Computed values

| Crystal | Functional | Remark | Result |
|---|---|---|---|
| single Mo atom adsorbed on the pristine β-Si3N4(0001) surface | r2SCAN+rVV10 | the surface is metastable, as it has a lower form | distance to the nearest N atom (at its lowest site) 2.01 Å; height above the clean surface's outermost atom (at its lowest site) 0.34 Å; Bader charge (at its lowest site) 1.43 e; magnitude of its Hirshfeld spin moment (at its lowest site) 2.12 μB |
| lone Ti ad-atom directly on ZrN(100), with no layer in between | r2SCAN+rVV10 | the program warned about an electronic state | distance to the nearest N atom (at the easiest hop's saddle) 2.03 Å; height above the clean surface's outermost atom (at the easiest hop's saddle) 1.69 Å; Bader charge (at the easiest hop's saddle) 0.52 e; magnitude of its Hirshfeld spin moment (at the easiest hop's saddle) 0.81 μB |
| lone Zr ad-atom directly on AlN(10-10), with no layer in between | r2SCAN+rVV10 | the program warned about an electronic state | distance to the nearest N atom (at the easiest hop's saddle) 1.91 Å; height above the clean surface's outermost atom (at the easiest hop's saddle) 1.82 Å; Bader charge (at the easiest hop's saddle) 0.92 e; magnitude of its Hirshfeld spin moment (at the easiest hop's saddle) 0.82 μB |
| single Ta adatom on 1L h-BN | r2SCAN+rVV10 | functionals disagree on its spin | distance to the nearest N atom (at the easiest hop's saddle) 2.37 Å; height above the clean surface's outermost atom (at the easiest hop's saddle) 2.20 Å; Bader charge (at the easiest hop's saddle) 0.29 e; magnitude of its Hirshfeld spin moment (at the easiest hop's saddle) 2.46 μB |